When Ag2ZnSnTe4 (I-4) (+0.75% biaxial strain in the (001) plane) is calculated with r²SCAN, the V/N is 32.3 Å^3/atom. We ran PET-OMat-S+D3(BJ) (machine-learned potential) on Hg4ZnSe2Te3 (R3m) (-3% biaxial strain in the (11-20) plane) (remark: without LO-TO splitting) and found that its highest optical phonon frequency at Γ is 188 cm-1. We ran rVV10 on ZnSc2GeO6 (P-3m1, #164) and found that its ΔH_f is -2.36 eV atom⁻¹. When intermetallic Mo2Cr3Fe (R-3m, #166) is calculated with r²SCAN, the cell length a is 4.693 Å, the c lattice constant is 11.88 Å, the mass density is 8.876 g/cm3, the average nearest-neighbour interatomic distance is 2.492 Å, the shortest Cr–neighbor distance in the first coordination shell is 2.347 Å and the maximum distance from Cr to its first-shell neighbors is 2.399 Å. When LaYLuF3Br6 (Cm, #8) is calculated with r²SCAN+D3(BJ)-ATM, the effective mass of electrons is 1.01 m_e. When Ge2Si (P3m1, #156) ((0001) plane strained biaxially by -0.75%) is calculated with DFT-LDA, the E_strained − E_unstrained is 1.536 meV atom⁻¹ and the average in-plane normal stress (+ tensile, − compressive) is -1.507 GPa. We ran optPBE-vdW on MgScPt (I4mm) and found that its bulk modulus B_0 is 82 GPa. We ran r²SCAN on the potassium vanadium oxide K3VO8 (I-42m, #121) and found that its V/N is 14.2 Å^3/atom. When intermetallic HfPtZn2 (Fm-3m, #225) is calculated with DFT-LDA, the ΔH_f is -0.50 eV atom⁻¹. We ran r²SCAN+D3(BJ) on Cs2HfCl2I4 (C2/m, #12) and found that its calculated band gap is 2.73 eV. When K2SnSeTe (P2_1/m, #11) is calculated with PET-OMat-S+D3(BJ) (machine-learned potential), the ΔH_f is -0.85 eV atom⁻¹. When intermetallic ScZr4Mg (Cmmm, #65) is calculated with GGA-PBEsol (remark: without LO-TO splitting), the highest optical phonon frequency at Γ is 263 cm-1. When the tantalum zirconium telluride TaZr2Te6 (P-3m1, #164) is calculated with rVV10, the ΔH_f is -0.62 eV atom⁻¹. When the cesium cadmium sulfide Cs2CdS2 (Ibam, #72) ((010) plane strained biaxially by +1.6%) is calculated with r²SCAN, the calculated band gap is 2.72 eV. When Zr4BN3 (Pm-3m) is calculated with r²SCAN, the mean density of states in a window of roughly ±0.2 eV centred on E_F is 0.310 states/eV per atom. When the barium gold silicide Ba2Au3Si (Pmm2, #25) is calculated with GGA-PBEsol, the bulk resistivity at room temperature is 59.0 micro-ohm cm. We ran HISS on AlB5P5As (Pm, #6) and found that its V/N is 13.1 Å^3/atom. We ran HISS on intermetallic Hf4Zr (I4/m, #87) (same cell size and shape as Sc4Zr) and found that its mean density of states in a window of roughly ±0.2 eV centred on E_F is 0.975 states/eV per atom. We ran HSE on SrCoCu2O4 (P4/mmm) and found that its V/N is 13.5 Å^3/atom. We ran GGA-PBEsol on intermetallic Ta4Mo3 (P6/mmm, #191) and found that its ΔH_f is 0.00 eV atom⁻¹. We ran DFT-LDA on TaW2Nb (F-43m) and found that its lowest zone-center optical phonon frequency (negative if imaginary) is 165.6 cm-1. When the platinum cobalt silicide PtCoSi (P4/nmm, #129) is calculated with MACE-MPA-0 (machine-learned potential), the bulk modulus B_0 is 214 GPa. When unstrained SiO2 (stishovite, P42/mnm) is measured, the refractive index is 1.8 (at 589 nm, single value). When rutile-type SiO2 (uniaxially strained by -3% along [100]) is calculated with HSE06+BSE, the n at 589 nm including e–h interaction is 1.850. We ran r²SCAN on the beryllium zinc cadmium sulfide BeZn2CdS4 (P-42m, #111) (same cell size and shape as BeZn2CdSe4) and found that its lowest zone-center optical phonon frequency (negative if imaginary) is 76.31 cm-1, its average electronic part of the relative permittivity is 5.376, its mean long-wavelength refractive index is 2.319 and its double refraction (n_e − n_o) is -0.018.